compound & symmetry & case & method & remark & result \\
\hline
SnSi3O8 & Immm & neutral O vacancy (site 2 of 3), 36-atom cell, from the pure elements & r2SCAN meta-GGA & - & energy of formation 4.19 eV \\
GeTa$_{2}$Te(010) surface & Imm2 & 5.4 Å thick film & GGA-PBE & doubtful: it includes the strain energy of another functional's geometry & surface energy γ 1.68 J/m2 \\